First-principles data

We ran CHGNet 0.3.0 (machine-learned potential) on orthorhombic TaNb2Cr2Mo in #65 (+1.2% (010) biaxial strain) and found that its energy relative to the unstrained cell is 3.197 meV/atom and its mean in-plane stress, positive in tension is 2.569 GPa.
We ran r2SCAN meta-GGA on bct Si in I4/mmm (-0.75% uniaxial strain along [001]) and found that its energy relative to the unstrained cell is 0.691 meV/atom and its uniaxial stress, positive in tension is -1.393 GPa.
We ran BEEF-vdW on tetragonal ordered In0.75Ga0.25As in #115 (+0.75% (110) biaxial strain) and found that its energy relative to the unstrained cell is 0.611 meV/atom and its mean in-plane stress, positive in tension is 0.492 GPa.
When GeC in R-3m (-1.5% biaxial strain in the (0001) plane) is calculated with DFT (PBEsol), the energy relative to the unstrained cell is 8.158 meV/atom and the mean in-plane stress, positive in tension is -7.219 GPa.
When orthorhombic RhIn2 in #36 (+1.5% strain applied along the [001] axis) is calculated with MACE-MPA-0 (machine-learned potential), the energy relative to the unstrained cell is 0.774 meV/atom and the uniaxial stress, positive in tension is 0.709 GPa.
We ran r2SCAN meta-GGA on orthorhombic indium tantalate in #65 (+4.5% (001) biaxial strain) and found that its energy relative to the unstrained cell is 47.75 meV/atom and its mean in-plane stress, positive in tension is 13.09 GPa.
When EuGe2-type barium disilicide (-2.25% (11-20) biaxial strain) is calculated with MACE-MPA-0 (machine-learned potential), the energy relative to the unstrained cell is 7.272 meV/atom and the mean in-plane stress, positive in tension is -2.049 GPa.
When trigonal InAl2P3 in #156 ((0001) in-plane biaxial strain of +1%, no out-of-plane cell relaxation) is calculated with GFN1-xTB (tight binding), the energy relative to the unstrained cell is 2.276 meV/atom and the mean in-plane stress, positive in tension is 1.545 GPa.
When elpasolite K2LiAlH6 (+0.8% (001) biaxial strain) is calculated with PET-OMat-S (machine-learned potential), the energy relative to the unstrained cell is 0.242 meV/atom and the mean in-plane stress, positive in tension is 0.378 GPa.
When orthorhombic Ga5AlP4Sb2 in #25 (+1.5% (001) biaxial strain) is calculated with DFT (PBEsol), the energy relative to the unstrained cell is 3.569 meV/atom and the mean in-plane stress, positive in tension is 1.648 GPa.
We ran DFT-LDA on rhombohedral BeHg3TeS3 in #160 (-2.4% strain applied along the [1-100] axis) and found that its energy relative to the unstrained cell is 2.357 meV/atom and its uniaxial stress, positive in tension is -1.212 GPa.
When InGaZnO4 in R3m (-2% biaxial strain in the (0001) plane) is calculated with PET-OMat-S (machine-learned potential), the energy relative to the unstrained cell is 8.021 meV/atom and the mean in-plane stress, positive in tension is -5.439 GPa.
When trigonal Ga4In2PSb5 in #156 ((11-20) in-plane biaxial strain of +2.4%, no out-of-plane cell relaxation) is calculated with MACE-MPA-0 (machine-learned potential), the energy relative to the unstrained cell is 11.67 meV/atom and the mean in-plane stress, positive in tension is 2.440 GPa.
When rhombohedral Ba3NiO4 in #167 (+2.4% [11-20] uniaxial strain, lateral dimensions fixed) is calculated with DFT (PBEsol) (remark: doubtful: two programs disagree under PBEsol), the energy relative to the unstrained cell is 4.408 meV/atom.
We ran DFT (PBEsol) on tetragonal SrAgSCl in #129 (-1.2% strain applied along the [001] axis) and found that its energy relative to the unstrained cell is 0.424 meV/atom and its uniaxial stress, positive in tension is -0.508 GPa.
When triclinic Li2ScTlS2Se2 in #1 (-2.25% strain applied along the [010] axis) is calculated with DFT (PBEsol), the energy relative to the unstrained cell is 0.601 meV/atom and the uniaxial stress, positive in tension is -0.331 GPa.